HSE06 gives Al(Zn) in BaYZn2Ge2 (barium yttrium zinc germanide) (P63/mmc) (1 in 12) a DOS within ~0.4 eV of EF of 0.427 states/eV per atom.

r2SCAN+SOC gives intermetallic Y4Rh3Pt (P4/mmm) a DOS within ~0.4 eV of EF of 0.468 states/eV per atom.

HSE06 predicts that the (110) surface of AuInSb (F-43m) (11.8 Å film) has a DOS within ~0.2 eV of EF of 0.427 states/eV per atom.

r2SCAN predicts that intermetallic Sr2CaAu2 (P4/mbm) has an a-axis length of 8.237 Å and a cell length c of 4.509 Å.

vdW-DF3-opt2 predicts that intermetallic Zn4CdIn3Ga4 (I4mm) has a formation energy from the elements of 0.05 eV per atom.

r2SCAN gives substitutional vanadium on the Mn site in Ni2In-type MnCoGe (1 in 12) a ΔE_sub of -0.07 eV.

HSE06 gives a neutral Ag-on-Cu antisite (site 1 of 2) in AgCu4F8 (C2/m) (26-atom cell) a total spin magnetic moment of the cell of 6 μB and a largest on-site spin moment of 0.808 μB.

r2SCAN+D3(BJ)-ATM gives RbNbAsO5Cl(100) (P4/nmm) (10.0 Å film) a VBM depth below vacuum of 7.69 eV.

SG4 predicts that Hf(Rh) in CsCl-type RhIn (1 in 16) has a ΔE_sub of 1.26 eV.

MACE-MPA-0 (machine-learned potential) gives Hg(Ca)^0 in SrCaHgP2 (strontium calcium mercury phosphide) (Cmc21) (30-atom cell, from the pure elements) a formation energy E_f of 3.10 eV.

PBEsol gives intermetallic CeRhPb (P-62m) a cell volume per atom of 21.9 Å³/atom.

B3LYP gives a neutral Mn-on-Te antisite in MnTe2S6 (C2/m) (27-atom cell) a total spin magnetic moment of the cell of 12 μB and a largest on-site spin moment of 3.426 μB.

PBEsol gives a (001)-oriented surface of TaTi2O6 (tantalum titanium oxide) (P42/mnm) (8.9 Å film) a surface energy γ of 1.22 J m⁻².

LDA gives a freestanding sheet of ZnPSeS2 (C2/m) (2 layers) an E_vac − E_CBM of 4.35 eV.

PBEsol gives Sn(Si) in Ni6SiSb (P4/mmm) (1 in 4) a ΔE_sub of 1.29 eV.

In experiments on TaB2 (P6/mmm), the work function is 4.06 eV (extrapolated to 0 K from linear high-temperature dependence). BLYP gives AlB2-type tantalum diboride(11-20) (4.6 Å film) (remark: doubtful) an E_vac − EF of 4.87 eV.

HSE03 predicts that the (10-10) surface of Pd6Cu2Ge (P-62m) (6.3 Å film) has a DOS within ~0.2 eV of EF of 0.289 states/eV per atom.

PBEsol predicts that Ta2VMn3 (P63/mmc) has a formation energy from the elements of -0.25 eV per atom.

PET-MAD-S 1.6 (machine-learned potential) gives PtGeTe (Pca21) a bulk modulus K of 112 GPa.

PBEsol predicts that the (11-20) surface of CoPt2Ni (R-3m) (8.0 Å film) has a magnetic moment per atom of 0.86 μB/atom.

PBEsol predicts that substitutional vanadium on the Ta site in tantalum monoboride (Cmcm) (1 in 14) has a DOS within ~0.4 eV of EF of 0.224 states/eV per atom.

MACE-MPA-0 (machine-learned potential) predicts that LaMnTiGe2 (lanthanum manganese titanium germanide) (I-4m2) has a frequency of the lowest Γ-point optical mode (negative values denote imaginary frequencies) of 107.0 cm⁻¹.

r2SCAN gives a neutral Ir-on-Ga antisite (13-fold site) in SrIrRh2Ga4 (R-3m) (32-atom cell) a DOS within ~0.4 eV of EF of 0.497 states/eV per atom.

r2SCAN+rVV10 gives I(Br)^0 in Sr2H2BrI (P4mm) (24-atom cell) a computed largest Eg near the Fermi energy of 3.845 eV and a computed occupied-unoccupied gap of 3.845 eV.